Calculated properties

Q: What does DFT (r2SCAN) give for Ba3Pd2Au2 (Immm, #71)?
A: The crystallographic density Dx is 8.07 g/cc, the energy relative to competing phases is 61 meV per atom, the cohesive energy per atom is 3.68 eV per atom and the density of states at the Fermi level is 0.55 per eV per atom.

Task: estimate the PBEsol result for GaN: GaN with 1 C, 1 Mg and 1 H added, and 1 Ga and 2 N removed, structure 9ba605.
Answer: total energy change from the initial state -1.60 eV

Q: What does HSE (25% exact exchange, 33% in cubic BN) defect energies in mass action give for BP grown at 1100 °C (anion share 0.45) with Be at a doping level of 10^18.2 cm⁻³ (remark: in holes, at the solubility limit)?
A: The log10 doping limit (cm⁻³) is 18.55.

Task: estimate the vdW-DF-cx result for Cs2WBr6 (Fm-3m).
Answer: crystallographic density Dx 5.19 g/cc and energy relative to competing phases -27 meV per atom

Q: What does DFT (r2SCAN) give for Mg3PdPt4 (Pbam, #55)?
A: The crystallographic density Dx is 12.97 g/cc, the energy relative to competing phases is 20 meV per atom, the cohesive energy per atom is 4.72 eV per atom and the density of states at the Fermi level is 0.56 per eV per atom.

Task: estimate the DFT (r2SCAN) result for GdTiAs (I4/mmm, #139).
Answer: crystallographic density Dx 7.50 g/cc, energy relative to competing phases 70 meV per atom, cohesive energy per atom 4.95 eV per atom and density of states at the Fermi level 0.73 per eV per atom

Q: What does DFT (r2SCAN) give for AlHO (P213, #198)?
A: The magnetic moment is 0.00 μB per atom.

Q: What does the study of a defect (r2SCAN, against HSE06's band edges) give for a H_i center in defect chalcopyrite CdAl2Te4?
A: The defect formation energy (DFE) with EF at the center of the band gap, under defect-favoring growth conditions is 1.82 eV.